compound & case & theory & remark & result \\
\hline
Pca2₁ Hf$_{0.5}$Zr$_{0.5}$O$_2$ with 6.25% Er on cation sites, compensated by vacancies on 1.56% of O sites & stress-free, one quasi-random Hf15Zr15Er2O63 cell, uniform polarization reversal with the polar and spacer layers swapping roles & PBEsol & not checked against measurements & barrier height for polarization switching 46.6 meV per formula unit; energy difference between the reversed and initial states at fixed dopant positions 16.0 meV per formula unit; ferroelectric polarization P$_s$ along c, half of the total reversal 2P_s 49.3 μC/cm² \\
Zr-substituted wurtzite AlN (cation-site fraction 12.5%) with compensating cation vacancies (cation-site fraction 4.17%) & stress-free, one quasi-random Al40Zr6N48 cell, lowest unconstrained path found for polarization reversal in 48 formula units & r²SCAN & not checked against measurements & barrier height for polarization switching 64.6 meV per formula unit \\
polar orthorhombic (Pca21) ZrO$_2$ with Sn on 3.12% of the cation sites & stress-free, one quasi-random Zr31SnO64 cell, uniform polarization reversal with oxygen crossing the cation planes, through Pbcm & PBEsol & not checked against measurements & barrier height for polarization switching 134.9 meV per formula unit; energy difference between the reversed and initial states at fixed dopant positions 0.1 meV per formula unit; ferroelectric polarization P$_s$ along c, half of the total reversal 2P_s 67.2 μC/cm² \\
HfO$_2$ in the polar orthorhombic Pca2_1 phase & (101) film at -3% biaxial strain, uniform polarization reversal through the tetragonal structure & r2SCAN+rVV10 & not checked against measurements; the tetragonal structure is no minimum here, so the path may pass by others & barrier height for polarization switching 76.4 meV per formula unit; ferroelectric polarization P$_s$ along c, half of the total reversal 2P_s 59.7 μC/cm²; P$_s$ along the film normal 44.3 μC/cm² \\
Pca2₁ ZrO$_2$ with 3.12% Ca on cation sites, compensated by vacancies on 1.56% of O sites & (001) film at +1% biaxial strain, one quasi-random Zr31CaO63 cell, uniform polarization reversal through the tetragonal structure & r2SCAN+rVV10 & not checked against measurements & barrier height for polarization switching 31.2 meV per formula unit; energy difference between the reversed and initial states at fixed dopant positions 12.3 meV per formula unit; ferroelectric polarization P$_s$ along c, half of the total reversal 2P_s 45.3 μC/cm² \\
wurtzite-structure ZnO with 16.7% of its cation sites occupied by Sr & stress-free, one quasi-random Zn40Sr8O48 cell, uniform polarization reversal through the layered hexagonal structure & r2SCAN+rVV10 & not checked against measurements & barrier height for polarization switching 128.6 meV per formula unit; energy difference between the reversed and initial states at fixed dopant positions 6.6 meV per formula unit; ferroelectric polarization P$_s$ along c, half of the total reversal 2P_s 75.9 μC/cm² \\
Pca2₁ HfO$_2$ with 12.5% Y on cation sites, compensated by vacancies on 3.12% of O sites & stress-free, one quasi-random Hf28Y4O62 cell, uniform polarization reversal through the tetragonal structure & r²SCAN & not checked against measurements & barrier height for polarization switching 41.3 meV per formula unit; energy difference between the reversed and initial states at fixed dopant positions 35.5 meV per formula unit \\
wurtzite-structure Al$_{0.75}$Sc$_{0.25}$N with 16.7% of its cation sites occupied by Ga & stress-free, one quasi-random Al28Sc12Ga8N48 cell, uniform polarization reversal through the layered hexagonal structure & HSE06 on r2SCAN+rVV10 geometries & not checked against measurements & barrier height for polarization switching 166.2 meV per formula unit \\
polar orthorhombic (Pca21) ZrO2 with Mg on 3.12% of the cation sites and compensating vacancies on 1.56% of the O sites & (111) film at 0% biaxial strain, one quasi-random Zr31MgO63 cell, uniform polarization reversal with oxygen crossing the cation planes, through Pbcm & LDA & not checked against measurements & barrier height for polarization switching 130.5 meV per formula unit; energy difference between the reversed and initial states at fixed dopant positions 0.0 meV per formula unit; ferroelectric polarization P$_s$ along c, half of the total reversal 2P_s 65.5 μC/cm² \\
Pca2_1 HfO$_2$:(La,Gd) with 6.25% La and 6.25% Gd on the cation sublattice and 3.12% charge-compensating V_O on the O sublattice & stress-free, one quasi-random Hf28La2Gd2O62 cell, uniform polarization reversal with the polar and spacer layers swapping roles & LDA & not checked against measurements; includes an atom's hop to another site & barrier height for polarization switching 60.0 meV per formula unit; energy difference between the reversed and initial states at fixed dopant positions 44.8 meV per formula unit; ferroelectric polarization P$_s$ along c, half of the total reversal 2P_s 45.1 μC/cm² \\
polar orthorhombic (Pca21) ZrO2 with V on 12.5% of the cation sites and compensating vacancies on 3.12% of the cation sites & stress-free, one quasi-random Zr27V4O64 cell, uniform polarization reversal with oxygen crossing the cation planes, through Pbcm & PBEsol & not checked against measurements & barrier height for polarization switching 130.0 meV per formula unit; energy difference between the reversed and initial states at fixed dopant positions 7.9 meV per formula unit; ferroelectric polarization P$_s$ along c, half of the total reversal 2P_s 79.6 μC/cm² \\
ZnO (wurtzite), Na content 16.7% and Al content 16.7% of cation sites & stress-free, one quasi-random Zn32Na8Al8O48 cell, uniform polarization reversal through the layered hexagonal structure & r2SCAN+rVV10 & not checked against measurements & barrier height for polarization switching 66.5 meV per formula unit; energy difference between the reversed and initial states at fixed dopant positions -4.0 meV per formula unit; ferroelectric polarization P$_s$ along c, half of the total reversal 2P_s 82.6 μC/cm² \\
polar Pca2₁ HfO$_2$ with cation-site fractions of 12.5% Gd and 12.5% Nb & stress-free, one quasi-random Hf24Gd4Nb4O64 cell, uniform polarization reversal through the tetragonal structure & r2SCAN+rVV10 & not checked against measurements & barrier height for polarization switching 44.1 meV per formula unit; energy difference between the reversed and initial states at fixed dopant positions -4.9 meV per formula unit; ferroelectric polarization P$_s$ along c, half of the total reversal 2P_s 53.4 μC/cm² \\
wurtzite Al$_{0.67}$Sc$_{0.33}$N with Zn on 12.5% of the cation sites and compensating vacancies on 4.17% of the N sites & stress-free, one quasi-random Al26Sc16Zn6N46 cell, lowest unconstrained path found for polarization reversal in 48 formula units & r²SCAN & not checked against measurements & barrier height for polarization switching 44.1 meV per formula unit \\
polar orthorhombic (Pca21) Hf0.5Zr0.5O2 with Yb on 6.25% of the cation sites and compensating vacancies on 1.56% of the O sites & stress-free, one quasi-random Hf15Zr15Yb2O63 cell, uniform polarization reversal with the polar and spacer layers swapping roles & r²SCAN & not checked against measurements & barrier height for polarization switching 49.0 meV per formula unit; energy difference between the reversed and initial states at fixed dopant positions 14.1 meV per formula unit; ferroelectric polarization P$_s$ along c, half of the total reversal 2P_s 47.3 μC/cm² \\
wurtzite-structure AlN with 16.7% of its cation sites occupied by Sc & (0001) film at +2% biaxial strain, one quasi-random Al40Sc8N48 cell, lowest unconstrained path found for polarization reversal in 48 formula units & r²SCAN & not checked against measurements & barrier height for polarization switching 65.8 meV per formula unit \\
HfO$_2$, polar orthorhombic Pca21 structure, O sublattice 4.69% vacant with no charge compensation & stress-free, Hf32O61 cell, lowest unconstrained path found for polarization reversal in 32 formula units & r2SCAN+rVV10 & not checked against measurements; the saddle is unconfirmed; may be too low; a path that begins at a vacancy wasn't tried & barrier height for polarization switching 56.0 meV per formula unit \\
Pca2₁ ZrO$_2$ with 6.25% Y on cation sites, compensated by vacancies on 1.56% of O sites & (001) film at 0% biaxial strain, one quasi-random Zr30Y2O63 cell, uniform polarization reversal with the polar and spacer layers swapping roles & LDA & not checked against measurements & barrier height for polarization switching 31.1 meV per formula unit; energy difference between the reversed and initial states at fixed dopant positions 17.7 meV per formula unit; ferroelectric polarization P$_s$ along c, half of the total reversal 2P_s 49.9 μC/cm² \\
wurtzite-structure AlN with 8.33% of its cation sites occupied by La & (0001) film at 0% biaxial strain, one quasi-random Al44La4N48 cell, lowest unconstrained path found for polarization reversal in 48 formula units & r2SCAN+rVV10 & not checked against measurements & barrier height for polarization switching 58.6 meV per formula unit \\
polar orthorhombic (Pca21) Hf0.5Zr0.5O2 with Gd on 6.25% of the cation sites, Ce on 3.12% of the cation sites and compensating vacancies on 1.56% of the O sites & stress-free, one quasi-random Zr15Hf14Gd2CeO63 cell, uniform polarization reversal through the tetragonal structure & LDA & not checked against measurements & barrier height for polarization switching 38.7 meV per formula unit; energy difference between the reversed and initial states at fixed dopant positions 27.6 meV per formula unit; ferroelectric polarization P$_s$ along c, half of the total reversal 2P_s 47.8 μC/cm² \\
polar orthorhombic (Pca21) HfO$_2$ with La on 6.25% of the cation sites and F on 3.12% of the anion sites & stress-free, one quasi-random Hf30La2O62F2 cell, uniform polarization reversal with oxygen crossing the cation planes, through Pbcm & r²SCAN & not checked against measurements & barrier height for polarization switching 176.8 meV per formula unit; energy difference between the reversed and initial states at fixed dopant positions 7.1 meV per formula unit; ferroelectric polarization P$_s$ along c, half of the total reversal 2P_s 68.7 μC/cm² \\
Pca2₁ ZrO$_2$ with 12.5% Fe on cation sites, compensated by vacancies on 3.12% of O sites & stress-free, one quasi-random Zr28Fe4O62 cell, uniform polarization reversal with the polar and spacer layers swapping roles & r2SCAN+rVV10 & not checked against measurements & barrier height for polarization switching 59.0 meV per formula unit; energy difference between the reversed and initial states at fixed dopant positions 48.3 meV per formula unit; ferroelectric polarization P$_s$ along c, half of the total reversal 2P_s 42.9 μC/cm² \\
Pca2₁ HfO$_2$ with 6.25% Al on cation sites, compensated by vacancies on 1.56% of O sites & (111) film at -1% biaxial strain, one quasi-random Hf30Al2O63 cell, uniform polarization reversal through the tetragonal structure & LDA & not checked against measurements; the tetragonal structure is distorted & barrier height for polarization switching 50.2 meV per formula unit; energy difference between the reversed and initial states at fixed dopant positions 34.6 meV per formula unit; ferroelectric polarization P$_s$ along c, half of the total reversal 2P_s 48.9 μC/cm² \\
wurtzite-structure GaN with 41.7% of its cation sites occupied by Sc & (0001) film at -3% biaxial strain, one quasi-random Ga28Sc20N48 cell, uniform polarization reversal through the layered hexagonal structure & LDA & not checked against measurements & barrier height for polarization switching 455.7 meV per formula unit; energy difference between the reversed and initial states at fixed dopant positions -1.4 meV per formula unit \\